DFT results

[RPBE//rev-vdW-DF2] reaction Ti(CH3CH(CH3)O)* → Ti(CH3C(CH3)O)* + H* on Al-terminated Al3Ti(110) (remark: the barrier may be too low, as DFT didn't follow the whole path): E_TS − E_IS, with the adsorbed reactant as initial state = 1.24 eV
[r2SCAN+rVV10//rev-vdW-DF2] Ta–ligand bond scission (Ta((CH3)3CNH)(NH)* → Ta(NH)* + (CH3)3CNH*) on the N termination of ε-TaN(10-11) (remark: the same calculation in rev-vdW-DF2 missed its lab check): E_TS − E_IS, with the adsorbed reactant as initial state = 0.83 eV
[rev-vdW-DF2] reaction HfN* → Hf* + N* on Hf/N-terminated HfN(100) (remark: this method missed its lab check; the program warned about an electronic state): E_TS − E_IS, with the adsorbed reactant as initial state = 3.21 eV
[optB88-vdW//rev-vdW-DF2] reaction Ti(N(CH3)2)4* → Ti(N(CH3)2)3* + N(CH3)2* on Al-terminated γ-TiAl(110) (remark: the same calculation in rev-vdW-DF2 missed its lab check): E_TS − E_IS, with the adsorbed reactant as initial state = 0.10 eV, transition-state energy relative to the gas-phase reactant = -1.63 eV
[rev-vdW-DF2] decomposition of surface-bound SiH(CH3)3 to surface-bound Si(CH3)3 and hydrogen adatom on Co(0001) (remark: this method missed its lab check; the path may rise further; it probably has a faster way to split; only an estimate, as no saddle converged): E_TS − E_IS, with the adsorbed reactant as initial state = 0.38 eV, transition-state energy relative to the gas-phase reactant = -0.01 eV
[RPBE//rev-vdW-DF2] the reaction CH3CH* → CH2CH* + H* on Ru(0001): E_TS − E_IS, with the adsorbed reactant as initial state = 0.48 eV
[rev-vdW-DF2] HCOOH* → COOH* + H* on ethylbenzene-precovered Mo(110) (1.7 molecules/nm²), 1.75 nm² cell, PhEt: ethylbenzene (remark: this method missed its lab check on clean surfaces' barriers; the barrier may be too high, as the path starts above the reactants' lowest state; the search may have missed a lower arrangement of the layer): E_TS − E_IS, with the adsorbed reactant as initial state = 0.44 eV, activation barrier for the back reaction starting from separately adsorbed products = 0.98 eV
[r2SCAN+rVV10//rev-vdW-DF2] *CH3CHCH2 → *CH3CHCH + *H on CoSi2(111) (Si-terminated) (remark: the same calculation in rev-vdW-DF2 missed its lab check; the saddle has no imaginary mode on a rigid slab): E_TS − E_IS, with the adsorbed reactant as initial state = 0.74 eV, transition-state energy relative to the gas-phase reactant = -0.22 eV
[optB88-vdW//rev-vdW-DF2] bond scission in adsorbed SiBrCl2 yielding SiCl2* + Br* on the Si/Ti-terminated (131) plane of the C54 polymorph of TiSi2 (Miller indices for a < b < c) (remark: the same calculation in rev-vdW-DF2 missed its lab check): E_TS − E_IS, with the adsorbed reactant as initial state = 0.01 eV
[RPBE//rev-vdW-DF2] the reaction Ni(CH3CH(CH3)NC(CH2)NCH(CH3)CH3)(iPr-amd)* → Ni(iPr-amd)* + CH3CH(CH3)NC(CH2)NCH(CH3)CH3* on Ni/Si-terminated NiSi(111), iPr-amd: N,N'-diisopropylacetamidinate (remark: the barrier may be far too high, as the path may not begin at the reactant's lowest pose): E_TS − E_IS, with the adsorbed reactant as initial state = 0.26 eV
[RPBE//rev-vdW-DF2] CH3OH* dissociation into CH3* and OH* on the Al/Sc-terminated Al3Sc(111) surface: E_TS − E_IS, with the adsorbed reactant as initial state = 1.19 eV, transition-state energy relative to the gas-phase reactant = 0.78 eV
[RPBE//rev-vdW-DF2] the reaction RhO* → Rh* + O* on Rh(211): E_TS − E_IS, with the adsorbed reactant as initial state = 0.63 eV
[r2SCAN+rVV10//rev-vdW-DF2] NO* → N* + O* on Co/Si-terminated CoSi(100) (remark: the same calculation in rev-vdW-DF2 missed its lab check; the energy of spin polarization is rev-vdW-DF2's; the slab's lower magnetic state isn't used): E_TS − E_IS, with the adsorbed reactant as initial state = 0.88 eV
[r2SCAN+rVV10//rev-vdW-DF2] CHCC* dissociation to CCC* + H* on the CoAl(110) surface exposing both Al and Co (remark: the same calculation in rev-vdW-DF2 missed its lab check; the energy of spin polarization is rev-vdW-DF2's; the program warned about an electronic state; the slab's lower magnetic state isn't used): E_TS − E_IS, with the adsorbed reactant as initial state = 0.71 eV
[r2SCAN+rVV10//rev-vdW-DF2] reaction Ti(CH3CH(CH3)OH)(CH3CH(CH3)O)2N* → Ti(CH3CH(CH3)O)2N* + CH3CH(CH3)OH* on N/Ti-terminated TiN(100) (remark: the same calculation in rev-vdW-DF2 missed its lab check): E_TS − E_IS, with the adsorbed reactant as initial state = 0.47 eV
[r2SCAN+rVV10//rev-vdW-DF2] *Mo(NH)I2 → *MoI2 + *NH on β-Mo2N(001) (Mo/N-terminated) (remark: the same calculation in rev-vdW-DF2 missed its lab check; the program warned about an electronic state): E_TS − E_IS, with the adsorbed reactant as initial state = 0.82 eV